DFT results

Si on N's site near the interface of Si3N4 on the polar faces of GaN, 3.9 Å into the GaN from interface 1, the Ga face, (0001), of GaN against Si3N4 / HISS (remark: one site in one model; a metastable level in HSE06; the same calculation in HSE06 missed its lab check) / (0/-1) charge transition level above the VBM of GaN 2.26 eV